Simulation summary

Formula & Symmetry & Functional & Remark & Result & experiment \\
\hline
YSc₂Ru & Cmcm, no. 63 & r2SCAN & - & Ru-site Vzz 5.08 ×10²¹ V/m²; ηQ(Ru) 0.44; modulus of the ruthenium nuclear quadrupole coupling e²Qq/h 56.5 MHz; maximum ruthenium nuclear quadrupole resonance (NQR) frequency 16.4 MHz & - \\
Sr5BiNi2O10 & I4/mmm & r²SCAN+U & - & modulus of the nickel nuclear quadrupole coupling e²Qq/h 11.5 MHz; maximum nickel nuclear quadrupole resonance (NQR) frequency 5.74 MHz & - \\
neodymium phosphate & P6₂22, no. 180 & r2SCAN & 4f levels left out & energy above hull (E_hull) 35 meV/atom; mass per unit volume 4.26 g cm⁻³ & NdPO4 (monazite, P21/c): density = 5.43 g/cm³ (natural mineral, calculated from cell) \\
La4Ru2Ag5 & P2/m & r2SCAN & - & real permittivity ε′ at 633 nm -1.8; imaginary part of the dielectric function at 633 nm 20 & - \\
Ca4NiZn & C2/c & r2SCAN & - & 3d-projected local density of states at the Fermi level per eV per calcium atom 0.48; 3d-projected local density of states at the Fermi level per eV per nickel atom 0.21; 3d-projected local density of states at the Fermi level per eV per zinc atom 0.004 & - \\
Zr2TiInO & P4/mmm & r2SCAN & - & mean atomic volume 17.1 Å³ per atom & - \\
CoNi₂ & Immm, no. 71 & r2SCAN & - & saturation magnetic polarisation Js 1.20 T; spin polarization of the density of states at the Fermi level -64 % & - \\
ordered Hf₀.₅Zr₀.₅Ni₂ & F-43m, no. 216 & r2SCAN & - & mean atomic volume 13.6 Å³ per atom & - \\